{"formula": "triclinic K2MgH4Cr2O10", "sg": "P-1, No. 2", "case": "W dopant on a Cr site (W_Cr), 1 in every 6 substituted", "xc": "HSE06", "a [Å]": 5.724, "lattice parameter b [Å]": 6.485, "lattice constant c [Å]": 7.667, "avg. dopant–NN distance (4 neighbors) [Å]": 1.771, "volumetric strain based on volume per atom [%]": 1.463}
{"formula": "WMo", "case": "(100) film, about 8 Å thick", "xc": "PBEsol", "a [Å]": 3.142, "lattice parameter b [Å]": 6.283, "mean nearest-neighbor separation [Å]": 2.626, "thickness d from the bottommost to the topmost atom [Å]": 6.078}
{"formula": "tetragonal Mg2CdZn2S5", "sg": "I-4m2, No. 119", "xc": "HSE06", "a [Å]": 3.960, "lattice constant c [Å]": 28.17}
{"formula": "trigonal ScPdSi", "sg": "P31m, No. 157", "case": "Ta dopant on a Sc site (Ta_Sc), 1 in every 9 substituted", "xc": "r2SCAN", "a [Å]": 6.577, "lattice constant c [Å]": 3.895, "avg. dopant–NN distance (15 neighbors) [Å]": 3.023, "volumetric strain based on volume per atom [%]": -1.073}
{"formula": "rhombohedral Si2GeSn", "sg": "R-3m, No. 166", "case": "P dopant on a Si site (P_Si) (next to 1 Si and 3 Sn), 1 in every 16 substituted", "xc": "r2SCAN", "a [Å]": 4.089, "lattice constant c [Å]": 40.13, "avg. dopant–NN distance (4 neighbors) [Å]": 2.518, "volumetric strain based on volume per atom [%]": -0.263}
{"formula": "monoclinic SnGe7", "sg": "C2/m, No. 12", "case": "Tl dopant on a Sn site (Tl_Sn), 1 in every 4 substituted", "xc": "r2SCAN", "a [Å]": 14.23, "lattice parameter b [Å]": 8.177, "lattice constant c [Å]": 7.114, "avg. dopant–NN distance (4 neighbors) [Å]": 2.623, "volumetric strain based on volume per atom [%]": 0.296}
{"formula": "monoclinic In3Ga2Al2Sb7", "sg": "Cm, No. 8", "xc": "r2SCAN", "a [Å]": 7.749, "lattice parameter b [Å]": 4.474, "lattice constant c [Å]": 25.72}
{"formula": "NiAs-type IrSn", "xc": "r2SCAN", "a [Å]": 3.988, "lattice constant c [Å]": 5.635, "measured": "a = 3.988, c = 5.567 Å (NiAs type)"}
{"formula": "orthorhombic Nb2AuC", "sg": "Cmcm, No. 63", "xc": "r2SCAN", "a [Å]": 3.167, "lattice parameter b [Å]": 5.481, "lattice constant c [Å]": 13.80, "crystal density [g/cm^3]": 10.94, "mean nearest-neighbor separation [Å]": 2.361, "mean nearest-neighbour (NN) distance of gold for a coordination number of 12 [Å]": 3.039}
{"formula": "tetragonal Mg2IrSi2", "sg": "P4/mbm, No. 127", "xc": "PBEsol", "a [Å]": 6.201, "lattice constant c [Å]": 4.158}
{"formula": "rhombohedral Al6Ge5", "sg": "R-3c, No. 167", "case": "Mo dopant on an Al site (Mo_Al), 1 in every 24 substituted", "xc": "r2SCAN", "a [Å]": 11.36, "lattice constant c [Å]": 11.63, "avg. dopant–NN distance (5 neighbors) [Å]": 2.608, "volumetric strain based on volume per atom [%]": -0.788}
{"formula": "cubic Ag4TeO4S", "sg": "P213, No. 198", "case": "I dopant on a S site (I_S), 1 in every 4 substituted", "xc": "r2SCAN", "a [Å]": 8.791, "avg. dopant–NN distance (4 neighbors) [Å]": 1.889, "volumetric strain based on volume per atom [%]": 1.675}
{"formula": "tetragonal AuAg2GeSe4", "sg": "I-4, No. 82", "xc": "r2SCAN", "a [Å]": 5.914, "lattice constant c [Å]": 11.68}
{"formula": "Mn3Sn", "sg": "P63/mmc", "case": "Lu substituting for Mn, 1 in 18", "xc": "PBEsol", "a [Å]": 5.464, "lattice constant c [Å]": 4.308, "avg. dopant–NN distance (12 neighbors) [Å]": 2.782, "volumetric strain based on volume per atom [%]": 4.427}
{"formula": "In7P5As2", "sg": "I-4m2", "case": "Ga substituting for In (site 2 of 4), 1 in 14", "xc": "r2SCAN", "a [Å]": 4.197, "lattice constant c [Å]": 41.47, "avg. dopant–NN distance (4 neighbors) [Å]": 2.437, "volumetric strain based on volume per atom [%]": -1.619}
{"formula": "orthorhombic Y2AgNi3Ge4", "sg": "C222, No. 21", "case": "La dopant on an Y site (La_Y), 1 in every 6 substituted", "xc": "r2SCAN", "a [Å]": 5.830, "lattice parameter b [Å]": 5.866, "lattice constant c [Å]": 9.856, "avg. dopant–NN distance (17 neighbors) [Å]": 3.228, "volumetric strain based on volume per atom [%]": 1.350}